TiMoSi [Pnma], (001) surface, 8.0 Å film by DFT (PBEsol) → surface energy 2.61 J/m2
Pt3Ag2 [#164], (0001) facet, t_film = 11.8 Å by DFT (PBEsol) → surface energy 1.31 J/m2
Mg4In3Ga2 [#12], (110) facet, t_film = 8.0 Å by r2SCAN meta-GGA (remark: doubtful: the cells may differ in a second way, such as a distortion that only some of them made, so their differences needn't come from the stated change) → surface energy 0.57 J/m2
USi3 [Pm-3m], (111) surface, 11.5 Å film by LDA+SOC (remark: doubtful: it includes the strain energy of another functional's geometry) → surface energy 1.75 J/m2
CaMg3Zn [#11], (010) facet, t_film = 8.5 Å by DFT (PBEsol) → surface energy 0.78 J/m2
CoAgCu2 [#160], (11-20) facet, t_film = 6.5 Å by HSE06 hybrid DFT (remark: doubtful: it includes the strain energy of another functional's geometry) → surface energy 1.00 J/m2
ScTaN2 [#194], (11-20) facet, t_film = 4.6 Å by r2SCAN meta-GGA → surface energy 2.95 J/m2
lithium hexafluorogermanate (Li2GeF6) [#136], (100) facet, t_film = 9.2 Å by HISS (remark: doubtful: it includes the strain energy of another functional's geometry) → surface energy 0.85 J/m2
Ti5Ru [#194], (10-10) facet, t_film = 9.4 Å by PET-OMat-S (machine-learned potential) → surface energy 1.58 J/m2
In4GaP4As [I-4m2], (100) surface, 4.1 Å film by r2SCAN meta-GGA (remark: doubtful: it includes the strain energy of another functional's geometry) → surface energy 0.57 J/m2
In2Au2Sn [#164], (10-10) facet, t_film = 11.9 Å by vdW-DF3-opt2 (remark: doubtful: it includes the strain energy of another functional's geometry) → surface energy 0.84 J/m2
Hf2AlSi2 [#71], (100) facet, t_film = 3.8 Å by r²SCAN+rVV10+SOC (remark: doubtful: the cells may differ in a second way, such as a distortion that only some of them made, so their differences needn't come from the stated change) → surface energy 1.99 J/m2
RbMgBi [#129], (100) facet, t_film = 4.9 Å by r2SCAN meta-GGA → surface energy 0.34 J/m2
AlB2As3 [#119], (100) facet, t_film = 5.3 Å by MACE-MPA-0 (machine-learned potential) → surface energy 0.66 J/m2
RhNiAl2 [#225], (110) facet, t_film = 4.1 Å by HSE03+SOC (remark: doubtful: it includes the strain energy of another functional's geometry) → surface energy 1.79 J/m2
Rb2AuCl [R-3m], (10-10) surface, 6.8 Å film by mBEEF (remark: doubtful: it includes the strain energy of another functional's geometry) → surface energy 0.31 J/m2